DFT results

Q: What does r2SCAN+rVV10 give for V_O near the SiO₂/Al₀.₂₅Ga₀.₇₅N interface on the polar faces of Al₀.₂₅Ga₀.₇₅N (5.9 Å into the amorphous SiO2 from interface 1, the metal face, (0001), of Al0.25Ga0.75N against SiO2, total charge 0, reaction: among the atoms of Si-Si + H2, a step that breaks H-H and forms Si-H and Si-H) (remark: one path at one site in one model; may include a change elsewhere in the stack; the reactants have a lower arrangement; not checked against measurements)?
A: The IS energy referenced to the separated reactants, neutral site and gas-phase H₂ is 0.10 eV.

Q: What does r2SCAN+rVV10 give for an intact Si-O bond near the Si₄O₅N₂/Si interface on the (001) face (1.4 Å into the amorphous Si4O5N2 from interface 1, total charge 0, reaction: among the atoms of Si-O + H2, a step that breaks H-H and forms Si-H and O-H) (remark: one path at one site in one model; not checked against measurements)?
A: The IS energy referenced to the separated reactants, neutral site and gas-phase H₂ is -0.13 eV.

Q: What does r2SCAN+rVV10 give for an intact Si-O bond near the HfSiO₄/Si interface on the (001) face (0.1 Å into the Si from interface 1, the upper (001) face of Si against HfSiO4, total charge 0, reaction: Si-O + H2 → Si-H + H-O) (remark: one path at one site in one model; not checked against measurements)?
A: The IS energy referenced to the separated reactants, neutral site and gas-phase H₂ is 0.10 eV, the relative energy of the transition state (zero: separated neutral site and H₂ gas molecule) is 2.28 eV and the energy of the reaction-path end point relative to the neutral site and H₂ at infinite separation is 1.24 eV.

Task: estimate the RPBE result for an ordinary Hf–O bond near the interface between the HfO₂ film and the Ge(001) surface (1.8 Å into the amorphous HfO2 from interface 1, the upper (001) face of Ge against HfO2, total charge 0, reaction: Hf-O + H2 → Hf-H + H-O) (remark: one path at one site in one model; an end point may not be fully relaxed; not checked against measurements).
Answer: IS energy referenced to the separated reactants, neutral site and gas-phase H₂ 0.63 eV and energy of the reaction-path end point relative to the neutral site and H₂ at infinite separation 1.55 eV